DFT results

PBEsol on rescaled r2SCAN geometries gives a free-standing 1.17 nm thick (110) film of Nb in Im-3m (5 atomic layers, with 6.4 O atoms/nm² adsorbed in an ordered layer on the top face) (remark: not checked against measurements) a [E(slab + n O) − E(slab) − (n/2) E(O2)]/n without ZPE of -4.52 eV.

r2SCAN gives a freestanding (111) thin film (t = 1.12 nm) of ruthenium aluminide in Pm-3m (13 atomic layers, both faces Al-terminated, with 6.5 O atoms/nm² adsorbed in an ordered layer on the top face) (remark: not checked against measurements) a [E(slab + n O) − E(slab) − (n/2) E(O2)]/n without ZPE of -2.76 eV.

r2SCAN gives a freestanding (100) thin film (t = 1.28 nm) of nickel monosilicide in Pnma (20 atomic layers, both faces Si-terminated and cut 0.87 Å above the next Ni layer, with 5.4 O atoms/nm² adsorbed in an ordered layer on the top face) (remark: not checked against measurements) a [E(slab + n O) − E(slab) − (n/2) E(O2)]/n without ZPE of -3.32 eV.

RPBE on rescaled r2SCAN geometries predicts that a freestanding (001) thin film (t = 1.14 nm) of tantalum phosphide in I41md (8 atomic layers, unlike faces with the top one Ta-terminated, with 9 O atoms/nm² adsorbed in an ordered layer on the top face) (remark: not checked against measurements) has a [E(slab + n O) − E(slab) − (n/2) E(O2)]/n without ZPE of -4.23 eV.

PBEsol on rescaled r2SCAN geometries gives a freestanding (101) thin film (t = 0.75 nm) of copper dialuminide in I4/mcm (12 atomic layers, both faces Al-terminated and cut 0.34 Å above the next Cu layer, with 4.3 O atoms/nm² adsorbed in an ordered layer on the top face) (remark: not checked against measurements) a [E(slab + n O) − E(slab) − (n/2) E(O2)]/n without ZPE of -3.90 eV.